Calculated properties

amorphous 1:3:2 indium-gallium-zinc oxide, Ga atom (bonded to 4 O; 3.18 Å from the defect) at interstitial H (charge +1; as a hydroxyl; nearest metals Zn at 2.5 Å, In at 2.7 Å, Zn at 2.8 Å, Ga at 3.0 Å and Zn at 3.0 Å); r2SCAN (remark: such values missed their lab check; a learned potential made the glass); quadrupole coupling C_Q of ⁷¹Ga: -19.1 MHz; field-gradient asymmetry η: 0.87
amorphous 4:2:3 indium-gallium-zinc oxide, Ga atom (bonded to 4 O; to 5 O without the defect; 2.38 Å from the defect) at interstitial H (charge +1; as a hydroxyl; nearest metals Ga at 2.4 Å, Zn at 2.5 Å, In at 2.5 Å, Zn at 2.7 Å and In at 2.7 Å); HSE06 on r2SCAN geometries (remark: such values missed their lab check; a learned potential made the glass); quadrupole coupling C_Q of ⁷¹Ga: -11.1 MHz
amorphous InGaZnO4 of low density (5.53 g/cm³), Ga atom (bonded to 4 O; 3.82 Å from the defect) at an O vacancy (charge 0; the missing O was bonded to 1 In and 2 Ga; nearest metals Ga at 1.6 Å, In at 1.7 Å, Ga at 2.5 Å, Zn at 3.0 Å and Ga at 3.5 Å); r2SCAN (remark: such values missed their lab check; a learned potential made the glass); quadrupole coupling C_Q of ⁷¹Ga: -10.1 MHz; field-gradient asymmetry η: 0.15
amorphous 1:2:1 indium-gallium-zinc oxide, Ga atom (neighbours O at 1.81, 1.85, 1.89 and 1.90 Å; nearest metal Zn at 3.04 Å; 3.02 Å from the defect) at interstitial H (charge +1; as a hydroxyl; nearest metals Zn at 2.3 Å, Ga at 2.5 Å, In at 2.7 Å, Zn at 2.8 Å and Ga at 3.0 Å); HSE06 on r2SCAN geometries (remark: such values missed their lab check; a learned potential made the glass; includes a lasting rearrangement of the glass); quadrupole coupling C_Q of ⁷¹Ga: 23.6 MHz; field-gradient asymmetry η: 0.29
amorphous 2:1:1 indium-gallium-zinc oxide, Ga atom (bonded to 4 O; 3.22 Å from the defect) at an O vacancy holding one H (charge -1; as H on metal; the missing O was bonded to 2 In and 1 Ga; nearest metals Ga at 1.5 Å, In at 1.7 Å, In at 2.3 Å, Ga at 3.8 Å and In at 3.9 Å); r2SCAN (remark: such values missed their lab check; a learned potential made the glass; metals trap two of the electrons, and in HSE06 such forms are almost never as stable as charge +1); quadrupole coupling C_Q of ⁷¹Ga: 17.1 MHz; field-gradient asymmetry η: 0.87
amorphous Ga2O3, Ga atom (bonded to 6 O; to 5 O without the defect; 3.71 Å from the defect) at an O vacancy (charge 0; the missing O was bonded to 3 Ga; nearest metals Ga at 1.4 Å, Ga at 1.5 Å, Ga at 2.3 Å, Ga at 3.2 Å and Ga at 3.6 Å); r2SCAN (remark: such values missed their lab check; a learned potential made the glass); quadrupole coupling C_Q of ⁷¹Ga: 17.4 MHz; field-gradient asymmetry η: 0.86
amorphous Ga-Zn-O with Ga:Zn = 2:1, Ga atom (bonded to 4 O; to 5 O without the defect; 2.31 Å from the defect) at an O vacancy (charge 0; the missing O was bonded to 3 Ga; nearest metals Ga at 1.4 Å, Ga at 1.6 Å, Ga at 2.3 Å, Zn at 3.2 Å and Ga at 3.3 Å); r2SCAN (remark: such values missed their lab check; a learned potential made the glass; the sign means little, as η is near 1); quadrupole coupling C_Q of ⁷¹Ga: 14.2 MHz; field-gradient asymmetry η: 0.90
amorphous 2:1:2 indium-gallium-zinc oxide, Ga atom (bonded to 4 O; 3.56 Å from the defect) (the lower in coupling of 2 such) at an O vacancy holding one H (charge +1; as H on metal; the missing O was bonded to 1 In and 2 Ga; nearest metals Ga at 2.1 Å, Ga at 2.4 Å, In at 2.7 Å, Zn at 3.2 Å and Zn at 3.2 Å); LAK on r2SCAN geometries (remark: such values missed their lab check; a learned potential made the glass); quadrupole coupling C_Q of ⁷¹Ga: -18.7 MHz
amorphous In-Ga oxide (In:Ga = 1:5), Ga atom (bonded to 4 O at 1.81 to 1.90 Å), defect-free, quenched sample 1; HSE06 on r2SCAN geometries (remark: such values missed their lab check; a learned potential made the glass); quadrupole coupling C_Q of ⁷¹Ga: 22.5 MHz
amorphous Ga-Zn-O with Ga:Zn = 5:1, Ga atom (bonded to 4 O at 1.80 to 1.98 Å), defect-free, quenched sample 2; r2SCAN with semicore states (remark: such values missed their lab check; a learned potential made the glass; the sign means little, as η is near 1); quadrupole coupling C_Q of ⁷¹Ga: 26.2 MHz
amorphous Ga-Zn oxide (Ga:Zn = 1:1), Ga atom (bonded to 4 O at 1.83 to 1.86 Å), defect-free, quenched sample 1; LAK on r2SCAN geometries (remark: such values missed their lab check; a learned potential made the glass); quadrupole coupling C_Q of ⁷¹Ga: 10.7 MHz
amorphous 10:1:1 indium-gallium-zinc oxide, Ga atom (bonded to 5 O; 3.90 Å from the defect) at an O vacancy holding one H (charge -1; as H on metal; the missing O was bonded to 3 In; nearest metals Ga at 1.6 Å, In at 2.1 Å, In at 2.1 Å, In at 2.2 Å and In at 3.9 Å); HSE06 on r2SCAN geometries (remark: such values missed their lab check; a learned potential made the glass; it may ionize in a larger cell; metals trap two of the electrons, and in HSE06 such forms are almost never as stable as charge +1); quadrupole coupling C_Q of ⁷¹Ga: -23.6 MHz
amorphous 3:2:1 indium-gallium-zinc oxide, Ga atom (bonded to 5 O; 2.50 Å from the defect) at an O vacancy holding two H (charge +2; as one H on metal and a hydroxyl; the missing O was bonded to 2 In and 1 Zn; nearest metals In at 1.9 Å, Zn at 2.3 Å, In at 2.6 Å, Ga at 2.9 Å and Ga at 3.3 Å); HSE06 on r2SCAN geometries (remark: such values missed their lab check; a learned potential made the glass); quadrupole coupling C_Q of ⁷¹Ga: 18.2 MHz
amorphous 3:1:1 indium-gallium-zinc oxide, Ga atom (bonded to 5 O; 3.23 Å from the defect) at an O vacancy holding one H (charge -1; as H on metal; the missing O was bonded to 2 In and 2 Zn; nearest metals Ga at 1.6 Å, In at 1.6 Å, Zn at 2.1 Å, Ga at 3.2 Å and Zn at 3.4 Å); HSE06 on r2SCAN geometries (remark: such values missed their lab check; a learned potential made the glass; it may ionize in a larger cell; metals trap two of the electrons, and in HSE06 such forms are almost never as stable as charge +1); quadrupole coupling C_Q of ⁷¹Ga: -16.3 MHz
amorphous In-Ga oxide (In:Ga = 3:1), Ga atom (bonded to 5 O at 1.81 to 2.12 Å), defect-free, quenched sample 1; r2SCAN (remark: such values missed their lab check; a learned potential made the glass; the sign means little, as η is near 1); quadrupole coupling C_Q of ⁷¹Ga: -19.5 MHz; field-gradient asymmetry η: 0.90
amorphous 4:1:1 indium-gallium-zinc oxide, Ga atom (bonded to 4 O; 3.38 Å from the defect) at interstitial H (charge -1; as H on metal; nearest metals In at 1.7 Å, In at 2.1 Å, In at 3.1 Å, Ga at 3.2 Å and Ga at 3.4 Å); r2SCAN (remark: such values missed their lab check; a learned potential made the glass; usually not the lowest form at this charge); quadrupole coupling C_Q of ⁷¹Ga: 14.9 MHz; field-gradient asymmetry η: 0.44